Computed values

V_O defect in amorphous In-Si-Zn oxide, In/Si/Zn = 3/1/2, per-site values, averaged | DFT (r2SCAN) (remark: a learned potential made the glass; not checked against measurements; the RPA puts such levels lower in energy; leaves out sites that trap nothing, so probably too deep for the whole film; some of its traps are shallow in r2SCAN, and may ionise in a larger cell) | E_CBM - E(0/+2): -0.42 eV | (+2/0) charge transition level below the conduction band minimum, after any downhill hop in each charge state: -0.45 eV | +2/0 charge transition level below the conduction-band edge, without any site change between charge states: -0.20 eV
a-InGaO (In:Ga = 1:2), O atom (bonded to 3 Ga at 1.85 to 1.88 Å), pristine, quenched model 8 | DFT (r2SCAN) (remark: such values missed their lab check; a learned potential made the glass) | ¹⁷O quadrupolar coupling constant C_Q: 6.72 MHz | EFG asymmetry parameter η: 0.29
bare Ni(111) surface, ordered monolayer of the sulfonic acid C12H26O3S (R-SO3H → RSO3* + ½ H2, R = dodecyl), 3.21 molecules/nm², 1 per cell | r2SCAN+rVV10 on rev-vdW-DF2 geometries (remark: not checked against measurements; uncertain by about 0.2 μB) | adsorption-induced change in the spin magnetic moment of the ferromagnetic slab: 0.2 μB per molecule
a-GaZnO (Ga:Zn = 1:1), O atom (bonded to 1 Ga and 2 Zn; 3.84 Å from the defect) at interstitial H (charge -1; as H on metal; nearest metals Zn at 1.6 Å, Ga at 1.8 Å, Zn at 2.4 Å, Ga at 3.0 Å and Zn at 3.1 Å) | DFT (r2SCAN) (remark: not checked against measurements; a learned potential made the glass; usually not the lowest form at this charge; without the cell's charged background, about 0.2 eV higher per unit of positive charge; with the core hole its sign may differ) | initial-state O 1s core-level shift (CLS) from the mean O binding energy in the defect-free film: -0.71 eV | initial-state O 1s core-level binding energy shift relative to the same atom in the defect-free structure: -0.15 eV
bare, distorted (100) surface of cubic TaN, W atom (bonded to 5 Cl, and to N and 2 Ta of the surface) of intact adsorbed WCl5, at a coverage of 0.65/nm² | RPBE ΔSCF on r2SCAN+rVV10 geometries (remark: not checked against measurements; the thin slab distorts; the surface is metastable, as it has a lower form; the slab is probably too thin, so it may be 0.4 eV off; less sure for a transition metal in a compound) | W 4f7/2 BE shift from W with 6 bonded F neighbors in WF6 vapor (WF of the adsorbate-free surface added): -10.02 eV
amorphous phase of In-Ga-Zn-O with 10:1:1 cation stoichiometry, O atom (bonded to 3 In; 3.04 Å from the defect) at an O vacancy (charge +2; the missing O was bonded to 4 In; nearest metals In at 2.3 Å, In at 2.5 Å, In at 2.5 Å, In at 3.1 Å and In at 3.6 Å) | DFT (r2SCAN) (remark: not checked against measurements; a learned potential made the glass; without the cell's charged background, about 0.2 eV higher per unit of positive charge; with the core hole its sign may differ) | initial-state O 1s core-level shift (CLS) from the mean O binding energy in the defect-free film: 0.38 eV | initial-state O 1s core-level binding energy shift relative to the same atom in the defect-free structure: 0.54 eV
bilayer of WSiGeN4 (N-Si-N-W-N-Ge-N from the bottom) on WSiGeN4 (N-Ge-N-W-N-Si-N from the bottom) in AbBcBbA CbBaBbC stacking, stacking listed bottom to top, anions in uppercase | HSE06-D3(BJ) on r2SCAN+rVV10 geometries (remark: not checked against measurements; sensitive to the layer spacing, which this method didn't relax) | stacking energy relative to AbBcBbA BaAcAaB: 75.12 meV per unit cell
Ge(111), with one H on each top Ge atom, etch step (*Ge)2GeBr2 + Br2(g) → (*Ge)GeBr3 + *GeBr (Br2 breaking the Ge-Ge back bond; once the site has reacted with 1 HBr), 1.25 nm² cell | HSE06-D3(BJ)//r2SCAN+rVV10 (remark: not checked against measurements; a ligand bridges two atoms, which the equation doesn't show; other bonds change too) | ΔE from the separated reactants to the product: -0.22 eV
rhombohedral AlF3, Ca dopant on an Al site | hybrid DFT (HSE06) (remark: a further charge may be stable; not checked against measurements) | lowest charge state that is stable: -1 e
reaction Mo(CH2CHCH2)Cp(CO)2* → Mo(cyclo[CCHCHCHCH])(CH2CHCH2)(CO)2* + H* on Mo(321) | r2SCAN+rVV10//rev-vdW-DF2 (remark: the same calculation in rev-vdW-DF2 missed its lab check; an adsorbate's ring lies on the surface, and has nearly left its metal) | barrier height from the adsorbed reactant to the transition state: 0.95 eV
[Ge(C6H5O3)(OH)3(H2O)] in water, distorted octahedral, singlet, ligand bound by 1 carbonyl O and 1 phenolic O; ligand, in any protonation state: maltolate | ωB97M-V/SMD//B3LYP-D4 with no outer waters | intrinsic atomic orbital (IAO) charge of the Ge atom: 1.68 e | intrinsic atomic orbital charge on the maltolate ligand: -0.28 e | ⟨q_IAO⟩ of the OH ligands: -0.51 e | OH2 ligand group charge from intrinsic atomic orbital analysis: 0.11 e | IAO partial charge of the most positively charged hydrogen atom: 0.422 e
4H-SiC, B–Mg defect pair (B_Si–Mg_Si), Si(k) and Si(k) sites, total magnetization 1 μ_B (q = -2) and 0 μ_B (q = -3), metastable structure at q = -3 | DFT (r2SCAN) (remark: the pair isn't bound at some charges; such values missed their lab check) | free-to-bound emission linewidth at 0 K (hole capture in charge state -3): 0.38 eV
wurtzite GaN, Cd–Sc defect pair (Cd_Ga–Sc_Ga), charge -1, atom: Cd with 4 N at 2.18 Å, part of the defect | HSE06 ΔSCF on r2SCAN geometries (remark: such values missed their lab check, which had only other elements) | Cd 3d core-level shift with respect to Cd_Ga in the -1 charge state: 0.06 eV
NbSi2 (P6222), free-standing 0.58 nm diameter [10-10] nanowire, 15 atoms per repeat, as Nb5Si10 | RPBE on rescaled r2SCAN geometries (remark: not checked against measurements; partly reconstructed from the ideal cut) | energy per atom relative to the bulk crystal at 0 K: 1.148 eV per atom | (E − E_bulk)/A at 0 K (A the nominal surface area): 1.79 J/m^2
an O vacancy with added F near the interface of amorphous Al2O3 on amorphous SiO2, 1.2 Å into the amorphous Al2O3 from interface 2 | hybrid DFT (HSE06) (remark: one site in one model; a lower structure may be missing; not checked against measurements) | binding energy E_b referenced to an isolated F atom, positive for a bound state, for the Fermi level at the valence band maximum of amorphous Al2O3: 2.44 eV | binding energy of F relative to a free F atom (positive if bound), Fermi level at midgap of amorphous Al2O3: 5.16 eV
amorphous phase of In-Ga-Zn-O with 1:3:2 cation stoichiometry, O atom (bonded to 2 Ga and 1 Zn; 3.74 Å from the defect) at interstitial H (charge -1; as a hydroxyl; nearest metals Zn at 2.3 Å, Zn at 2.4 Å, Ga at 2.6 Å, In at 2.6 Å and In at 3.0 Å) | DFT (r2SCAN) (remark: such values missed their lab check; a learned potential made the glass; metals trap two of the electrons, and in HSE06 such forms are almost never as stable as charge +1) | ¹⁷O quadrupolar coupling constant C_Q: 5.47 MHz | EFG asymmetry parameter η: 0.18
a single Mn adatom on Au(111) under 1.5% of biaxial compression | transition-state theory on RPBE with r2SCAN+rVV10's prefactor (remark: not checked against measurements; only a scale, as the barrier is under 3 kT) | jump rate per path along the easiest diffusion direction at 25 °C: 3.6e+11 s⁻¹ | jump rate per path along the easiest diffusion direction at 100 °C: 5.2e+11 s⁻¹ | jump rate per path along the easiest diffusion direction at 250 °C: 8e+11 s⁻¹ | jump rate per path along the easiest diffusion direction at 400 °C: 1e+12 s⁻¹
F/Ru(10-10) with 2.2 F atoms nm⁻² adsorbed on the originally clean surface, reaction 1/2 F2(g) → F(surface), cell area 0.92 nm² | rev-vdW-DF2//r2SCAN+rVV10 (remark: r2SCAN+rVV10 missed its lab check; not fully relaxed; r2SCAN+rVV10's magnetism here may be an artefact) | ΔE_r averaged over coverage from 0 to this value: -3.36 eV | mean reaction energy between 1.1 nm⁻² and this coverage: -3.36 eV
GeTe (R3m), polar rhombohedral structure, in biaxial tension in (11-20), equal strains in the plane, free along its normal | DFT (r2SCAN) (remark: past the first instability in r2SCAN) | length of the most stretched Ge–Te bond at 8% biaxial strain: 3.680 Å | length of the most stretched Ge–Te bond at 10% biaxial strain: 3.769 Å | length of the most stretched Ge–Te bond at 12% biaxial strain: 3.850 Å | length of the most stretched Ge–Te bond at 14% biaxial strain: 3.929 Å | length of the most stretched Ge–Te bond at 16% biaxial strain: 4.004 Å
InAs (F-43m) with Hf on 3.12% of the In sites (5.6×10²⁰ cm⁻³), periodic array of neutral dopants, at the undoped r2SCAN+rVV10 lattice, no spin-orbit coupling | TASK on r2SCAN geometries (remark: not checked against measurements; dopant states pin the Fermi level, so the carrier count is an estimate) | electron–dopant scattering potential (rms matrix element × cell volume) for states 0.90 Å⁻¹ apart and 1.27 eV from the band edge: 130 eV Å³
alpha-Al2O3 (R-3c), La–O defect pair (La_Al–O_i), charge +1, spin 1/2, about C1 symmetry, nucleus: Al with 6 O at 1.77 to 1.96 Å, 1.78 Å from the atom with the most spin | PBEsol on HSE06 geometries (remark: the isotropic part lacks core polarization) | ²⁷Al Fermi contact coupling A_iso: -10.7 MHz | ²⁷Al anisotropic hyperfine constant b (A∥ = a + 2b): 1.26 MHz
amorphous In-Ga-Zn oxide (In:Ga:Zn = 5:1:6), O atom (bonded to 2 In and 2 Zn; 3.25 Å from the defect) at an O vacancy (charge 0; the missing O was bonded to 1 In, 1 Ga and 2 Zn; nearest metals Ga at 1.4 Å, Zn at 1.6 Å, Zn at 1.7 Å, In at 2.7 Å and Zn at 3.3 Å) | DFT (r2SCAN) (remark: such values missed their lab check; a learned potential made the glass) | ¹⁷O quadrupolar coupling constant C_Q: 3.54 MHz | EFG asymmetry parameter η: 0.76
a free-standing (101) film of 6 cation layers cut from tetragonal (P42/nmc) ZrO2, indexed on a 3.6 × 3.6 × 5.2 Å cell, bare, doped with 1 Ce for Zr per 45 Å² cell, dopants in the middle layers | r2SCAN+rVV10 (remark: not checked against measurements; the k-mesh can miss a band edge) | IP (average of both sides): 7.14 eV | electron affinity averaged over both surfaces: 5.00 eV | calculated energy band gap (counting any surface states): 2.14 eV
AlH(CH3) adsorbed on Al/Ni-terminated NiAl(110) precovered with 7.5 CH3 per nm², 0.94 nm² cell | rev-vdW-DF2 (remark: the layer rearranges into a lower form than its reference) | net adsorbate charge (Bader partitioning of the electron density): 0.63 e | work function shift upon adsorption: -0.03 eV | top harmonic vibrational frequency of the adsorbed species: 3026 cm^-1